LDA gives MgBi2F12 [P-1, no. 2] a CBM effective mass of 0.70 m₀.
r2SCAN+D3(BJ)-ATM predicts that Rb2NaTa3O9 [P-3m1] has a CBM effective mass of 0.42 m₀.
r2SCAN+D4 gives K2CdThS4 [P2/m, no. 10] a CBM effective mass of 0.78 m₀.
r2SCAN predicts that Pb2CdS3 [P-3m1] has a CBM effective mass of 0.28 m₀.
LDA predicts that Ca3BPO3 [P6_3/mmc, no. 194] (remark: doubtful) has a CBM effective mass of 0.30 m₀.
r2SCAN predicts that Li2Ga2Se3S [C2, no. 5] has a CBM effective mass of 0.30 m₀.
LDA predicts that FrOsF6 [R-3m] (remark: doubtful) has a CBM effective mass of 5.43 m₀.
rVV10 gives ScAs3Se6 [R3m, no. 160] a CBM effective mass of 0.19 m₀.
HSEsol+SOC gives LiYTe2 [I4_1/amd, no. 141] a CBM effective mass of 0.30 m₀.
r2SCAN+D3(BJ)-ATM gives SrSc2S4 [I422] a CBM effective mass of 0.87 m₀.
PBEsol predicts that CsMgBeF5 [P1, no. 1] has a CBM effective mass of 0.59 m₀.
rVV10 predicts that HfSn3S3Se5 [P3m1, no. 156] has a CBM effective mass of 0.48 m₀.
LDA gives Mg4TeSe3 [P-43m, no. 215] a CBM effective mass of 0.21 m₀.
r2SCAN+D3(BJ)-ATM predicts that KCd2InTe3Se [Cm, no. 8] has a CBM effective mass of 0.14 m₀.
r2SCAN predicts that HgIn4P4S [R3m, no. 160] has a CBM effective mass of 0.07 m₀.
HSE06 predicts that LuVN2 [P6_3/mmc, no. 194] (remark: doubtful: the gap is so narrow that the bands may be inverted) has a CBM effective mass of 0.39 m₀.
r2SCAN+D3(BJ)-ATM predicts that InBiV2O8 [I-4m2, no. 119] has a CBM effective mass of 2.95 m₀.
r2SCAN+rVV10 gives SrSc2O4 [Ama2, no. 40] a CBM effective mass of 0.56 m₀.
PBEsol gives MgSc2SiO6 [R-3] a CBM effective mass of 1.69 m₀.
HSE06 predicts that Pb2MgSnTe4 [R3m] has a CBM effective mass of 0.15 m₀.
r2SCAN+D3(BJ)-ATM gives KLu2NbO6 [R3] (remark: doubtful) a CBM effective mass of 3.66 m₀.
HSE06 predicts that SnSi5C6 [P1, no. 1] has a CBM effective mass of 0.31 m₀.
v2-sregTM predicts that half-Heusler NbIrSn has a CBM effective mass of 0.25 m₀.
PBEsol gives SrAlGaB2O7 [R3, no. 146] a CBM effective mass of 0.56 m₀.